DFT results

Calculations on AgPd2Se3 [P-3m1] with DFT (r2SCAN) yield an elastic constant (C11) of 102 GPa, an elastic constant (C12) of 44.7 GPa, an elastic constant (C13) of 49.9 GPa, an elastic constant (C33) of 70.8 GPa, an elastic constant (C44) of 17.9 GPa and an elastic constant (C14) of 10.2 GPa.
Calculations on KSn [I41/acd] with DFT (r2SCAN) yield a mean electron effective mass of 0.52 m_e.
With DFT (r2SCAN), we obtain for Rb2TbNpO6 [Fm-3m] a distance to the next valence band of 0.00 eV.
Calculations on Zr2Pd9Zn [P4/mmm] with DFT (r2SCAN) yield a permittivity at 633 nm (ε1) of 17 and a permittivity at 633 nm (ε2) of 39.
Calculations on YScAg4 [P4/mmm] with DFT (r2SCAN) yield a states at the Fermi level of 0.39 per eV per atom.
With r²SCAN+rVV10, we obtain for ZnBeTe2 [P3m1] a bulk modulus of 56 GPa.
With r²SCAN+U+rVV10, we obtain for NiI3 [R-3] a formation energy of -0.09 eV/atom.
Experimentally, PbFe3(PO4)(SO4)(OH)6 (R3m) has a refractive index of 1.93 (corkite, at 589 nm, in the basal plane). With r²SCAN+U shifted to the HSE06 gap, we obtain for PbFe3(PO4)(SO4)(OH)6 [R3m] a refractive index at 589 nm (across c) of 1.90 and a refractive index at 589 nm (along c) of 1.93.